Calculations on a surface Ni atom (bonded to H and 4 Si; 0.1 Å above the adsorbate-free surface's top heavy atom) beside intact adsorbed SiH3Cl on pristine NiSi(010) in the Pnma setting with b as the smallest lattice parameter (coverage 0.89 per nm²) with r²SCAN+rVV10 (remark: the thin slab distorts; the surface is metastable, as it has a lower form; partly dissociated, with a bond stretched by over 18%; at best metastable, as a reacted form is lower) yield a r(Ni-H) of 1.80 angstrom, a d_min(Ni–Si) of 2.23 angstrom and a length of the longest nickel–silicon bond of 2.38 angstrom.
Calculations on a surface Ni atom (bonded to H, 6 Al and 4 Ni; level with the adsorbate-free surface's top heavy atom) beside intact adsorbed SiHMe3 on clean NiAl(110) (coverage 1.08 per nm²) with r²SCAN+rVV10 yield a r(Ni-H) of 1.66 angstrom, a d_min(Ni–Al) of 2.47 angstrom, a length of the longest nickel–aluminum bond of 2.51 angstrom, a minimum Ni–Ni bond length of 2.87 angstrom and a longest Ni–Ni bond length of 2.90 angstrom.